optB86b-vdW predicts that a bilayer of GaSe-type GaInTe2 (Te-In-Ga-Te from the bottom) on GaSe-type GaInTe2 (Te-Ga-In-Te from the bottom) sliding from AbbA BccB to AbbA CaaC stacking (stacking listed bottom to top, anions in uppercase) (remark: the same calculation in r2SCAN+rVV10 missed its lab check; sensitive to the choice of valence shells) has a domain wall width w_shear (FK model) of 3.51 nm. optB88-vdW//rev-vdW-DF2 predicts that the Mo((CH3)3CN)2(N(CH3)2)2* → Mo((CH3)3CN)(N(CH3)2)2* + (CH3)3CN* step on Mo(321) with a preadsorbed CO layer of 5.4 nm⁻² (surface cell area 1.67 nm²) (remark: the same calculation in rev-vdW-DF2 missed its lab check on clean surfaces' barriers; the barrier may be far too high, as the path may not begin at the reactant's lowest pose; the layer rearranges into a higher form than its reference, and a lower one may exist) has an activation barrier relative to the adsorbed reactant of 0.67 eV and a transition-state energy referenced to the vapour-phase reactant of -2.85 eV. ωB97M-V/SMD//B3LYP-D4 with 12 explicit outer waters predicts that [Ru(C2O4)(OH)(H2O)3]- in aqueous media (octahedral, singlet, ligand bound by 2 carboxyl O; ligand, in any protonation state: oxalate) has an intrinsic atomic orbital charge summed over the explicit outer waters of -0.28 e. RPBE predicts that Ni at the coincidence interface of Cu(111) with C-terminated 3C-SiC(-1-1-1) (one solute atom per 0.72 nm², matched at 13:9 surface cells, rotated by 13.9°, SiC strained by -1.4% and -1.4%) (remark: the same calculation in r2SCAN missed its lab check; an idealized interface, with no sites tried inside the SiC) has a Δ(2γ_int) per solute atom in the Rice-Wang model, solute on the Cu fracture surface (negative = embrittling) of 0.05 eV.